- Mg2Pd5Hg2Zn in P4/mmm: PBEsol, Reuss's bound at 300 K bulk modulus in the Reuss approximation at room temperature calculated with the PBEsol functional 121.1 GPa
- SrAu4Cd2 in I4/mmm: PBEsol, Reuss's bound at 300 K bulk modulus in the Reuss approximation at room temperature calculated with the PBEsol functional 86.5 GPa
- PaBO₄ in I4₁/amd, No. 141: PBEsol, Reuss's bound at 300 K bulk modulus in the Reuss approximation at room temperature calculated with the PBEsol functional 204 GPa
- V₁₂P₇ in P-6, No. 174: PBEsol, Reuss's bound at 300 K bulk modulus in the Reuss approximation at room temperature calculated with the PBEsol functional 210.8 GPa